Calculated properties

a-InGaZnO4 at a low density of 5.53 g/cm³, O atom (bonded to 1 In, 1 Ga and 1 Zn; 2.75 Å from the defect) at an O vacancy holding two H (charge +2; as one H on metal and a hydroxyl; the missing O was bonded to 2 In and 1 Zn; nearest metals In at 2.1 Å, In at 2.1 Å, Zn at 2.6 Å, Zn at 3.6 Å and Zn at 3.6 Å) / DFT-r2SCAN (remark: such values missed their lab check; a learned potential made the glass) / ¹⁷O NMR quadrupolar coupling parameter C_Q 5.37 MHz / electric-field-gradient (EFG) asymmetry η 0.45